First-principles data

We ran HSE06 on Tc on Si's site in beta-Si3N4 in P63/m (net spin 1 μB at charge -2 and 0 μB at charge -3, in a metastable form at charge -3) (remark: one charge is never the lowest (negative U); a lower electronic state was found; such energies were too low in their lab check) and found that its vertical defect-to-conduction-band transition energy, initial charge -3 is 1.06 eV and its vertical emission energy for radiative capture of a hole by the defect in charge state -3 is 4.71 eV.